Computed values

[r2SCAN+rVV10//rev-vdW-DF2] N(CH3)3 adsorbed on Al-terminated NiAl(100) (remark: the same calculation in rev-vdW-DF2 missed its lab check): adsorption energy E_ads (negative = bound) = -1.28 eV, E_form (ref. CH₄(g), NH₃(g), H₂(g)) = 1.68 eV
[optB88-vdW on rev-vdW-DF2 geometries] unpassivated (110) face of rutile-structured TiO₂, ordered monolayer of the sulfonic acid C4H10O3S (R-SO3H → RSO3* + H*, R = butyl, H* on a surface anion) (remark: this kind of calculation missed its lab check; sensitive to the slab's thickness; at one density or more, not every molecule is bonded to the surface; at one density or more, protons moved, so the layer isn't quite the equation's product): grafting density giving the lowest per-molecule energy (of 2.61, 3.49 and 5.23) = 2.61 molecules/nm²
[RPBE//rev-vdW-DF2] decomposition of surface-bound SiH₂Cl₂ to surface-bound SiH₂Cl and Cl on Si-terminated IrSi(011) (b < a < c) bearing an Si precoverage of 7.6 per nm², 1.57 nm² of surface per periodic cell (remark: the reactant is unbound in this method, so this means little): activation energy from the adsorbed reactant = 0.61 eV
[hybrid DFT (HSE06)] ordered Sc₀.₁₂₅Al₀.₈₇₅N [Cm, No. 8], Nb-on-Al substitution, chemically ordered alloy, 2a site, 4 N neighbors, mean bond length 1.91 Å, elemental reservoirs (remark: a hybrid suits this metal reservoir poorly; not checked against measurements): formation energy with the Fermi level at midgap = 2.40 eV, most stable charge state with the Fermi level at midgap = 2 e, ΔE_f(q = +2) with the Fermi energy at the VBM = -2.95 eV, ΔE_f(q = +1) with the Fermi energy at the VBM = -0.12 eV, ΔE_f(q = 0) with the Fermi energy at the VBM = 3.38 eV, ΔE_f(q = -1) with the Fermi energy at the VBM = 8.11 eV